Computed values

Q: What does r2SCAN+rVV10 give for triclinic C11H12ClF3N2O2RuS in P-1, #2?
A: The average volume of nitrogen atoms by Bader partitioning is 14.9 Å^3, the average volume of hydrogen atoms by Bader partitioning is 6.3 Å^3, the average volume of ruthenium atoms by Bader partitioning is 13.7 Å^3, the average volume of carbon atoms by Bader partitioning is 9.1 Å^3, the average volume of oxygen atoms by Bader partitioning is 17.7 Å^3 and the average volume of sulfur atoms by Bader partitioning is 5.1 Å^3.

Task: estimate the r2SCAN+rVV10 result for ZnAu2(CN)8·8H2O in P-1.
Answer: average volume of zinc atoms by Bader partitioning 8.7 Å^3, average volume of gold atoms by Bader partitioning 19.9 Å^3, average volume of carbon atoms by Bader partitioning 11.6 Å^3, average volume of oxygen atoms by Bader partitioning 18.5 Å^3, average volume of nitrogen atoms by Bader partitioning 21.8 Å^3 and average volume of hydrogen atoms by Bader partitioning 1.8 Å^3

Q: What does r²SCAN give for tetragonal CuAgAu2 in I4/mmm, #139?
A: The average volume of copper atoms by Bader partitioning is 11.9 Å^3, the average volume of silver atoms by Bader partitioning is 15.2 Å^3 and the average volume of gold atoms by Bader partitioning is 18.5 Å^3.

Task: estimate the r²SCAN result for tetragonal CaNi4Si4 in I4/m, #87.
Answer: average volume of calcium atoms by Bader partitioning 14.6 Å^3, average volume of nickel atoms by Bader partitioning 15.9 Å^3 and average volume of silicon atoms by Bader partitioning 13.1 Å^3